[r2SCAN] RhPdAl2 in P4/mmm: mean Bader charge (Rh) = -2.26 e, mean Bader charge (Pd) = -1.66 e, mean Bader charge (Al) = 1.96 e
[r2SCAN] monoclinic AlSrB3O6F2 in P21/c: mean electron mass = 0.59 m_e
[r2SCAN] tetragonal InRh4La2Sb3 in P-4m2: mean Bader charge (La) = 1.60 e, mean Bader charge (Rh) = -0.86 e, mean Bader charge (In) = 0.36 e, mean Bader charge (Sb) = -0.04 e
[r2SCAN] tetragonal Ta5LaK2O15 in P4/mbm: electrons per atom (filled shells, K 3p) = 6.0, band centre from the valence band top (filled shells, K 3p) = -11.53 eV, electrons per atom (filled shells, La 5d) = 1.1, band centre from the valence band top (filled shells, La 5d) = -2.79 eV, electrons per atom (filled shells, La 4f) = 0.2, band centre from the valence band top (filled shells, La 4f) = -1.61 eV
[r2SCAN+U] monoclinic MnP4O12 in C2/c: energy of formation = -2.21 eV/atom
[r2SCAN+rVV10] BaErAgSe3 in Cmcm: elastic constant (C44) = 16.9 GPa, elastic constant (C55) = 27.9 GPa, elastic constant (C66) = 39.1 GPa
[r2SCAN+rVV10] triclinic C14H13Ag2NO5P2 in P-1: energy above hull = 198 meV/atom, cohesive energy = 4.99 eV/atom, density = 2.30 g/cm³
[HSE06] cubic MnCu3LiSe4 in P-43m: computed gap of one spin = 3.14 eV